DFT results

With r2SCAN on HSE06 geometries, we obtain for a Nb-on-Zr substitution in monoclinic O2Zr (P21/c, #14) (charge -1, spin 1, about C1 symmetry, nucleus: Zr with 7 O at 2.05 to 2.29 Å, 3.43 Å from the atom with the most spin) (remark: hardly checked against measurements for such a metal; the isotropic part lacks core polarization; in a test radical the isotropic part was over 25% off the all-electron value) an axial hyperfine parameter b of ⁹¹Zr (defined by A∥ = a + 2b) of 0.14 MHz.